First-principles data

r2SCAN meta-GGA predicts that a Ga atom (neighbours O at 1.81, 1.81 and 1.87 Å; H at 1.66 Å; nearest metal Zn at 3.03 Å; 1.66 Å from the defect) at an O vacancy holding one H (charge +1; as H on metal; the missing O was bonded to 2 In and 1 Ga; nearest metals Ga at 2.0 Å, In at 2.1 Å, In at 2.7 Å, Ga at 3.0 Å and Zn at 3.3 Å) in low-density a-InGaZnO<sub>4</sub> (ρ = 5.53 g/cm³) (remark: such values missed their lab check; a learned potential made the glass) has a ⁷¹Ga C_Q of 16.6 MHz and an electric field gradient asymmetry parameter of 0.63.